First-principles data

We ran r²SCAN on Ra2ErO3Cl (space group P4/nmm) and found that its mass density is 7.83 g/cm3 and its energy relative to competing phases is -37 meV/atom. We ran r²SCAN+rVV10 on Cd3Te2S (space group Cc) and found that its rigidity modulus is 14 GPa and its Young's modulus is 39 GPa. When a (1 0 0)-oriented K2CO3 surface (space group P2_1/c) is calculated with r²SCAN+rVV10, the specific surface energy is 0.40 J/m². When TlF3 (space group Pnma) is calculated with r²SCAN, the bulk elastic modulus is 74 GPa.